Calculated properties

Crystal, Method, Remark, Result
"FeAs2 (101)/Ba2ZnO3 (001) interface, lattice match 2", r2SCAN+rVV10, -, ideal work of separation (W_sep) 1.19 J/m²; shortest interatomic distance across the interface 1.81 Å; interface dipole Δ 2.52 eV
TaB2 (10-11)/Pd3B (001) interface, r2SCAN+rVV10, -, ideal work of separation (W_sep) 3.15 J/m²; shortest interatomic distance across the interface 1.85 Å; work function of TaB2 minus that of Pd3B -0.443 eV
monolayer ZrS3 supported on Pd (100), r2SCAN+rVV10, the sheet didn't stay whole, work of separation without relaxation 2.33 J/m²; equilibrium interlayer distance d_eq 1.95 Å; work function Φ of the contact 5.17 eV; change in E_vac after adding the 2D layer -0.0144 eV
YbPd (110)/InAs (110) interface, r2SCAN+rVV10, -, shortest interatomic distance across the interface 2.54 Å; interface dipole Δ -1.08 eV
"Fm-3m Pd(100) on P63mc InN(10-10), fit 3", r2SCAN+rVV10, this method failed a lab check: work of separation, ideal work of separation (W_sep) 2.54 J/m²
monolayer SnSe supported on Mg (0001), r2SCAN+rVV10 with HSE06 band edges, "this method failed a lab check: a barrier's change between two contacts, against spectra", electron barrier height 0.465 eV; hole barrier height 1.08 eV
Mo2N (001)/Sr3SnO (110) interface, r2SCAN+rVV10, -, ideal work of separation (W_sep) 1.25 J/m²; shortest interatomic distance across the interface 2.55 Å; work function of Mo2N minus that of Sr3SnO 1.72 eV
ScSe (100) on CsICl2 (11-20), r2SCAN+rVV10 with HSE06 band edges, this method failed a lab check: a barrier's change between two metals on one substrate, electron barrier height 0.819 eV; hole barrier height 2.39 eV